Computed values

Crystal & Case & Method & Remark & Relative Gibbs energy of the post-reaction complex (25 °C, separated reactants as zero) [kJ mol⁻¹] \\
\hline
aqueous scission of the Si-Si bond in SiH$_2$-Si by F⁻ together with NH$_4$⁺ on the edge of a 10-atom silicon cage terminated with H, a cluster model of Si (100) & 3 more waters included explicitly, 1 mol dm⁻³ etchant with its components already associated, proceeds associatively & r2SCAN-D4/SMD//B3LYP-D4 & this method missed its lab check & -4.5 \\